Calculated properties

DFT-r2SCAN predicts that Al2 Co1 Ir2 Ni1 V2 (P-4m2) has an ε″ (interband, 3 eV) of 28 and an ε″ (interband, 5 eV) of 8.8. DFT-r2SCAN gives B1 N2 Zr4 (Cmcm) an ε″ (interband, 0.5 eV) of 50, an ε″ (interband, 0.75 eV) of 34, an ε″ (interband, 1 eV) of 35, an ε″ (interband, 1.25 eV) of 29, an ε″ (interband, 1.5 eV) of 25 and an ε″ (interband, 2 eV) of 15. DFT-r2SCAN gives Pt7 Zn1 (Fm-3m) an ε″ (interband, 0.5 eV) of 95, an ε″ (interband, 0.75 eV) of 54, an ε″ (interband, 1 eV) of 47, an ε″ (interband, 1.25 eV) of 36, an ε″ (interband, 1.5 eV) of 25 and an ε″ (interband, 2 eV) of 15. DFT-r2SCAN predicts that Ba2 Cu1 Ga4 Zn3 (P-4m2) has an ε″ (interband, 3 eV) of 13 and an ε″ (interband, 5 eV) of 5.4. DFT-r2SCAN gives Sr2Ag3In4Al (P-4m2) an ε″ (interband, 3 eV) of 11 and an ε″ (interband, 5 eV) of 3.9. DFT-r2SCAN predicts that BaIn4 (C2/m) has an ε″ (interband, 0.5 eV) of 75, an ε″ (interband, 0.75 eV) of 50, an ε″ (interband, 1 eV) of 36, an ε″ (interband, 1.25 eV) of 34, an ε″ (interband, 1.5 eV) of 31 and an ε″ (interband, 2 eV) of 25. DFT-r2SCAN gives Ag2 Ca3 Si4 (C2/m) an ε″ (interband, 0.5 eV) of 12, an ε″ (interband, 0.75 eV) of 11, an ε″ (interband, 1 eV) of 15, an ε″ (interband, 1.25 eV) of 12, an ε″ (interband, 1.5 eV) of 10 and an ε″ (interband, 2 eV) of 13. DFT-r2SCAN gives Ga3 Hf4 Zn1 (Pmm2) an ε″ (interband, 3 eV) of 10 and an ε″ (interband, 5 eV) of 9.5. DFT-r2SCAN gives YNi4P3 (P4/mmm) an ε″ (interband, 0.5 eV) of 42, an ε″ (interband, 0.75 eV) of 22, an ε″ (interband, 1 eV) of 16, an ε″ (interband, 1.25 eV) of 15, an ε″ (interband, 1.5 eV) of 15 and an ε″ (interband, 2 eV) of 14. DFT-r2SCAN gives Cu1 N2 Zr4 (Cmcm) an ε″ (interband, 3 eV) of 11 and an ε″ (interband, 5 eV) of 8.1. DFT-r2SCAN predicts that LaNi2RuB (P4/mmm) has an ε″ (interband, 0.5 eV) of 21, an ε″ (interband, 0.75 eV) of 26, an ε″ (interband, 1 eV) of 27, an ε″ (interband, 1.25 eV) of 27, an ε″ (interband, 1.5 eV) of 26 and an ε″ (interband, 2 eV) of 26. DFT-r2SCAN gives Al12 Ca1 Pd6 (R-3m) an ε″ (interband, 0.5 eV) of 52, an ε″ (interband, 0.75 eV) of 39, an ε″ (interband, 1 eV) of 43, an ε″ (interband, 1.25 eV) of 32, an ε″ (interband, 1.5 eV) of 29 and an ε″ (interband, 2 eV) of 32. DFT-r2SCAN gives Ga1 Ir1 Ni1 Sc1 (I-4m2) an ε″ (interband, 3 eV) of 14 and an ε″ (interband, 5 eV) of 12. DFT-r2SCAN predicts that Ir3 Si4 Ti1 Y2 (P-4m2) has an ε″ (interband, 3 eV) of 11 and an ε″ (interband, 5 eV) of 7.7. DFT-r2SCAN gives LaZrGa3 (Cmcm) an ε″ (interband, 3 eV) of 13 and an ε″ (interband, 5 eV) of 11. DFT-r2SCAN predicts that B1 Pd3 Pt1 (Immm) has an ε″ (interband, 3 eV) of 9.4 and an ε″ (interband, 5 eV) of 6.4. DFT-r2SCAN predicts that Fe4 Pd4 Rh1 (I4/mmm) has an ε″ (interband, 0.5 eV) of 53, an ε″ (interband, 0.75 eV) of 36, an ε″ (interband, 1 eV) of 29, an ε″ (interband, 1.25 eV) of 34, an ε″ (interband, 1.5 eV) of 31 and an ε″ (interband, 2 eV) of 32. DFT-r2SCAN predicts that B4 Ni1 (Cm) has an ε″ (interband, 3 eV) of 10 and an ε″ (interband, 5 eV) of 8.4. DFT-r2SCAN gives Rh6 Sn1 W1 (P4/mmm) an ε″ (interband, 3 eV) of 22 and an ε″ (interband, 5 eV) of 7.1. r2SCAN+rVV10 gives Ba1 Sb2 Zr1 (R-3m) an ε″ (interband, 3 eV) of 9.4 and an ε″ (interband, 5 eV) of 6.9. DFT-r2SCAN predicts that Li1 N4 Ti3 (Cmmm) has an ε″ (interband, 3 eV) of 8.4 and an ε″ (interband, 5 eV) of 8.8. DFT-r2SCAN predicts that In1 Rh1 Sc1 (Cmcm) has an ε″ (interband, 3 eV) of 15 and an ε″ (interband, 5 eV) of 9.7. DFT-r2SCAN gives Pd1 Ru5 Zr6 (Immm) an ε″ (interband, 0.5 eV) of 83, an ε″ (interband, 0.75 eV) of 53, an ε″ (interband, 1 eV) of 35, an ε″ (interband, 1.25 eV) of 28, an ε″ (interband, 1.5 eV) of 23 and an ε″ (interband, 2 eV) of 18. DFT-r2SCAN gives Pd1 Pt1 Rh1 W1 (P4mm) an ε″ (interband, 0.5 eV) of 96, an ε″ (interband, 0.75 eV) of 66, an ε″ (interband, 1 eV) of 44, an ε″ (interband, 1.25 eV) of 37, an ε″ (interband, 1.5 eV) of 37 and an ε″ (interband, 2 eV) of 28. DFT-r2SCAN predicts that Sc4Ru2Sn5 (P2/m) has an ε″ (interband, 0.5 eV) of 87, an ε″ (interband, 0.75 eV) of 59, an ε″ (interband, 1 eV) of 38, an ε″ (interband, 1.25 eV) of 30, an ε″ (interband, 1.5 eV) of 27 and an ε″ (interband, 2 eV) of 21. DFT-r2SCAN predicts that WFeB2 (Amm2) has an ε″ (interband, 3 eV) of 13 and an ε″ (interband, 5 eV) of 12. DFT-r2SCAN predicts that Ag4 La3 Pd2 (C2/m) has an ε″ (interband, 3 eV) of 9.9 and an ε″ (interband, 5 eV) of 6.3. DFT-r2SCAN gives Ag1 Mg3 Zn1 (Pmmn) an ε″ (interband, 0.5 eV) of 59, an ε″ (interband, 0.75 eV) of 48, an ε″ (interband, 1 eV) of 34, an ε″ (interband, 1.25 eV) of 30, an ε″ (interband, 1.5 eV) of 43 and an ε″ (interband, 2 eV) of 18. DFT-r2SCAN gives Ga3 Zn4 (Immm) an ε″ (interband, 0.5 eV) of 84, an ε″ (interband, 0.75 eV) of 50, an ε″ (interband, 1 eV) of 40, an ε″ (interband, 1.25 eV) of 25, an ε″ (interband, 1.5 eV) of 26 and an ε″ (interband, 2 eV) of 22. DFT-r2SCAN gives Nb1 Ru3 Ti4 (Pmmm) an ε″ (interband, 0.5 eV) of 76, an ε″ (interband, 0.75 eV) of 43, an ε″ (interband, 1 eV) of 23, an ε″ (interband, 1.25 eV) of 20, an ε″ (interband, 1.5 eV) of 29 and an ε″ (interband, 2 eV) of 34. DFT-r2SCAN gives half-Heusler LiInSn (F-43m) an ε″ (interband, 0.5 eV) of 4.6, an ε″ (interband, 0.75 eV) of 13, an ε″ (interband, 1 eV) of 27, an ε″ (interband, 1.25 eV) of 27, an ε″ (interband, 1.5 eV) of 22 and an ε″ (interband, 2 eV) of 21. DFT-r2SCAN predicts that LaZr5 (P-6m2) has an ε″ (interband, 0.5 eV) of 75, an ε″ (interband, 0.75 eV) of 74, an ε″ (interband, 1 eV) of 63, an ε″ (interband, 1.25 eV) of 53, an ε″ (interband, 1.5 eV) of 40 and an ε″ (interband, 2 eV) of 26.